Computed values

DFT-r2SCAN predicts that Ga incorporated on the Si sublattice (Ga_Si) in rhodium copper silicide (Rh2CuSi) (P4/mmm) (1 in 8) has a density of states within about 0.4 eV of the Fermi level of 0.493 states/eV per atom.